Computed values

[rev-vdW-DF2] a-SiO2 (4.1 OH/nm²), band of the O-H stretch of hydrogen-bonded OH bonded to Si (the highest in wavenumber of 3 such; one mode per cell) at the reacting site after the step O-H* + SiMe3(OEt) → O-SiMe2(OEt)* + CH4, A_cell = 1.5 nm² (remark: such values missed their lab check in r2SCAN+rVV10; one small patch, and a learned potential made the glass; the product may have lower forms): ω_harm = 3316 cm⁻¹
[r2SCAN] amorphous In-Zn oxide (In:Zn = 2:1), In atom (with a share of the trapped electrons; neighbours O at 2.05, 2.08 and 2.14 Å; nearest metal In at 2.78 Å; 5.04 Å from the defect) at interstitial H (charge -1; as a hydroxyl; nearest metals Zn at 2.4 Å, In at 2.5 Å, Zn at 2.8 Å, Zn at 2.8 Å and Zn at 2.9 Å) (remark: not checked against measurements; a learned potential made the glass; it may ionize in a larger cell; metals trap two of the electrons, and in HSE06 such forms are almost never as stable as charge +1; includes a lasting rearrangement of the glass; without the cell's charged background, about 0.2 eV higher per unit of positive charge; with the core hole its sign may differ): initial-state In 1s core-level binding energy shift relative to the In average in the defect-free film = 0.45 eV, In 1s BE shift (initial state only, same atom, defective minus pristine) = -0.19 eV
[r2SCAN] beta-gallium oxide (C2/m), Mg_Ga-S_O pair, +1 charge state, on the gallium site coordinated by 6 O at 1.94 to 2.07 Å and the oxygen site coordinated by 3 Ga at 1.84 to 1.94 Å (remark: such values missed their lab check, which had only other elements): Ga 2p binding energy shift relative to defect-free bulk in the initial-state approximation (single atom 2.6 Å from the defect centre) = 0.54 eV, Ga 2p binding energy shift relative to defect-free bulk in the initial-state approximation (single atom 2.9 Å from the defect centre) = 0.87 eV, Ga 2p binding energy shift relative to defect-free bulk in the initial-state approximation (single atom 3.6 Å from the defect centre) = 0.79 eV, Ga 2p binding energy shift relative to defect-free bulk in the initial-state approximation (single atom 3.8 Å from the defect centre) = 0.05 eV, Ga 2p binding energy shift relative to defect-free bulk in the initial-state approximation (single atom 3.9 Å from the defect centre) = -0.01 eV, Ga 2p binding energy shift relative to defect-free bulk in the initial-state approximation (single atom 4.0 Å from the defect centre) = 0.78 eV
[HSE06] 3C-silicon carbide, point defect Cu_Si, 3C polytype, charge -2, spin 1/2, about C1 symmetry, nucleus: Cu with 4 C at 2.01 to 2.04 Å, part of the defect and with the most spin (remark: not checked against measurements): ⁶³Cu quadrupole coupling constant CQ = 61.9 MHz, EFG asymmetry parameter η = 0.41
[harmonic transition-state theory on RPBE//rev-vdW-DF2] SiH2Cl2(ads) → SiHCl2(ads) + H(ads) on iPr-amd-precovered (1.3 nm⁻²) Co/Si-terminated CoSi(100), 1.56 nm² cell, iPr-amd: N,N'-diisopropylacetamidinate: log₁₀(k_−1/s⁻¹), reverse step, per site with θ = 1 for each reacting adsorbate, T = 300 °C = 8.0, log10 of the probability of reaction per impinging gas molecule at 300 °C, provided the layer does not block it = -4.7
[DD-PBE0 on r2SCAN geometries] excess Ni atom in non-crystalline Al2SiO5, charge state 0, averaged over cells (remark: not checked against measurements; a learned potential made the glass; an electronic state is unsure): barrier for 10 Å migration out of its deepest site = 1.75 eV
[r2SCAN] a-GaZnO (Ga:Zn = 1:2), O atom (bonded to 1 Ga and 3 Zn; 3.19 Å from the defect) at an O vacancy holding one H (charge +1; as H on metal; the missing O was bonded to 4 Zn; nearest metals Zn at 1.7 Å, Zn at 2.0 Å, Zn at 2.2 Å, Zn at 2.7 Å and Zn at 3.2 Å) (remark: such values missed their lab check; a learned potential made the glass): ¹⁷O quadrupolar coupling constant C_Q = 3.24 MHz, EFG asymmetry parameter η = 0.85
[r2SCAN] monoclinic (P21/c) ZrO2 with Sc on 3.12% of the cation sites and V on 3.12% of the cation sites, stress-free, one quasi-random Zr30ScVO64 cell (remark: not checked against measurements): energy difference from the polar Pca2_1 phase, E − E(Pca2_1) = -45.6 meV per formula unit
[LAK on r2SCAN geometries] a-GaZnO (Ga:Zn = 1:1), Zn atom (bonded to 4 O at 1.92 to 2.15 Å), pristine, quenched model 3 (remark: such values missed their lab check; a learned potential made the glass): ⁶⁷Zn NQCC (C_Q) = -24.0 MHz
[DD-PBE0 on HSE06 geometries] w-aluminum nitride, Ge_Al-O_N pair, charge -1, spin 1/2, about C1 symmetry, nucleus: Al with 1 O at 1.84 Å and 3 N at 1.90 to 1.96 Å, 2.77 Å from the atom with the most spin (remark: this charge is never the stable one; the sign means little, as η is near 1): aluminum-27 nuclear quadrupole coupling eQV_zz/h = -3.44 MHz
[LDA] an SnS-type monolayer of PbGeS2 (Ge and S above, Pb and S below), in a form with no polar shift, on the polar form's lattice (remark: not checked against measurements): E − E_polar = 111.28 meV per 4-atom cell
[harmonic transition-state theory on RPBE//rev-vdW-DF2] reaction Ni(acac)* + H* → Ni* + Hacac* on Ni/Si-terminated NiSi(010) (axes b < a < c), Hacac: acetylacetone (enol), acac: acetylacetonate (remark: the saddle is only one stage's, and another may be higher; DFT didn't follow the whole path): log10 k_fwd (s⁻¹ per site, unit coverages) at 200 °C = 5.3, log10 k_fwd (s⁻¹ per site, unit coverages) at 300 °C = 7.0, log10 k_fwd (s⁻¹ per site, unit coverages) at 400 °C = 8.2, log₁₀(k_−1/s⁻¹), reverse step, per site with θ = 1 for each reacting adsorbate, T = 300 °C = 5.0